Ca2Ni3O8 [C2/m], (110) surface, 10.0 Å film; HSE; mean NN distance 1.876 Å; film thickness (nucleus to nucleus) 8.619 Å; shortest interatomic distance d$_{min}$ 1.713 Å
(100)-oriented Ba1 Ga2 Si2 Sr2 surface [Immm], 10.4 Å film; HSE12s; computed electronic band gap 0.0 eV
Ge2 Ni5 Ru2 Si2 [P3m1], neutral Ru antisite on the Si site (11-fold site), 33-atom cell, from the pure elements; TPSS (remark: doubtful: it includes the strain energy of another functional's geometry); formation energy 3.0 eV
Ge2 La1 Ni1 Zn1 [I$\bar{4}$m2], substitutional In impurity at the Zn site, 1 in 5; r2SCAN+rVV10; density of electronic states g(E) within roughly 0.4 eV on either side of the Fermi level 0.265 states/eV per atom
tetragonal scheelite bismuth vanadium tetraoxide, substitutional Ru impurity at the vanadium site, 1 in 4; r²SCAN; lattice parameter c 11.45 Å; average distance from the impurity site to the 4 nearest atoms 1.881 Å; change in average atomic volume 0.464 %
Bi5 La8 Si1 [I$\bar{4}$], neutral He in an interstitial position, 28-atom cell, from the pure elements; BEEF-vdW (remark: doubtful: it includes the strain energy of another functional's geometry); formation energy 1.1 eV
Ag1 Au2 Pd6 [C2/m], neutral missing Au atom, 36-atom cell, from the pure elements; GGA-PBEsol; formation energy 1.8 eV
Y4TeSe2 [R-3m], P substituting for Se, 25% P; GGA-PBEsol; density of electronic states g(E) within roughly 0.4 eV on either side of the Fermi level 0.623 states/eV per atom
ordered Ta$_{0.5}$Nb$_{0.5}$C [P$\bar{6}$m2], substitutional Si impurity at the C site (next to 3 Nb and 2 Ta), 1 in 16; PET-OMAD-S (machine-learned potential); substitutional energy 2.9 eV
Ag2 Hg1 O1 Se3 Si1 [Cm]; BEEF-vdW (remark: doubtful: it includes the strain energy of another functional's geometry); E$_{form}$ -0.4 eV atom⁻¹
Ag3Ga2 [R-3], (0001) surface, 10.7 Å film; r²SCAN; mean NN distance 2.638 Å; film thickness (nucleus to nucleus) 8.737 Å; shortest interatomic distance d$_{min}$ 2.502 Å
Bi5 La6 Sb1 [C2/m]; GGA-PBEsol (remark: without LO-TO splitting); ω$_{max}$(Γ) 137 cm-1
(110)-oriented Cu1 La3 surface [P4/mmm], 12.8 Å film; GGA-PBEsol; surface formation energy 0.9 J/m²
Hf2RuGe2 [P4/mbm], (100) surface, 6.4 Å film; HSE; density of electronic states g(E) within roughly 0.2 eV on either side of the Fermi level 0.468 states/eV per atom
Y2Fe3Si [P63/mmc]; PET-OMat-S (machine-learned potential); softest optical mode frequency at q = 0 (negative if unstable) 90.42 cm-1
Au2 Te2 Y7 [Imm2], neutral missing Te atom (8-fold site), 33-atom cell; r2SCAN+SOC; density of electronic states g(E) within roughly 0.4 eV on either side of the Fermi level 0.885 states/eV per atom
Sr2NF [Fd-3m]; r²SCAN (remark: doubtful); hole effective mass m$_{h}$* harmonically averaged over directions 5.522 m₀
Nb2FeB2 [P4/mbm], neutral Fe vacancy, 30-atom cell, from the pure elements; HSE (remark: doubtful: it includes the strain energy of another functional's geometry); formation energy 2.2 eV
Bi1 Ga5 Sr5 [P$\bar{6}$m2], neutral missing Sr atom (5-fold site), 33-atom cell, from the pure elements; r2SCAN+SOC (remark: doubtful: it includes the strain energy of another functional's geometry); formation energy 1.5 eV
MgAg2GeSe4 [I-4]; optB86b-vdW; electron band mass 0.08 m₀
Ca3 F2 Sn1 [Cmcm], neutral missing F atom, 24-atom cell; DFT-LDA; M$_{tot}$ per cell 1 μB; highest spin moment of any atom 0.224 μB
hexagonal YGaO$_{3}$ [P6$_{3}$cm], substitutional Mn impurity at the Ga site, 1 in 6; GGA-PBEsol; substitutional energy 0.6 eV
As2 Ga4 N1 Sb1 [I$\bar{4}$2m]; r2SCAN+D3(BJ)-ATM; atomic volume 20 Å^3/atom
Sc3Zn7Ga2 [C2/m], (100) surface, 4.2 Å film; HSE (remark: doubtful); density of electronic states g(E) within roughly 0.2 eV on either side of the Fermi level 0.438 states/eV per atom